Task: estimate the r2SCAN on HSE06 geometries result for a pair made of Zr on the Hf site and Ta on the Hf site in monoclinic HfO2 (space group P2_1/c, monoclinic) (charge 0, spin 1/2, about C1 symmetry, nucleus: Hf with 7 O at 2.05 to 2.25 Å, 4.04 Å from the atom with the most spin).
Answer: ∫(ρ↑ − ρ↓) dV over the atom's Voronoi cell 0.008 electrons

Q: What does DD-PBE0 on HSE06 geometries give for a pair made of the O vacancy and Si on the Hf site in Hf1 O4 Zr1 (space group Pc, monoclinic) (polar orthorhombic phase, Hf and Zr in alternate (001) planes, charge +1, spin 1/2, on the O site with 2 Hf and 2 Zr at a mean 2.19 Å, about C1 symmetry, nucleus: Zr with 6 O at 2.06 to 2.27 Å, 3.4 Å from the atom with the most spin) (remark: this charge is never the stable one)?
A: The ∫(ρ↑ − ρ↓) dV over the atom's Voronoi cell is 0.167 electrons.

Q: What does HSE06 give for a pair made of the Mn interstitial and a substitutional Ga dopant in Si-I (charge +1, spin 5/2, about C3v symmetry, nucleus: Si with 4 Si at 2.35 to 2.36 Å, 4.62 Å from the atom with the most spin, mean of 3 alike)?
A: The ∫(ρ↑ − ρ↓) dV over the atom's Voronoi cell is 0.007 electrons, the atomic s spin population ρ_s (PAW sphere) is 0.001 electrons and the site-projected net spin of p character (PAW sphere) is 0.002 electrons.

Task: estimate the r2SCAN on HSE06 geometries result for Mn on the Si site in 3C-SiC (3C polytype, charge 0, spin 3/2, about Cs symmetry, nucleus: Si with 4 C at 1.85 to 1.89 Å, 3.13 Å from the atom with the most spin).
Answer: ∫(ρ↑ − ρ↓) dV over the atom's Voronoi cell 0.026 electrons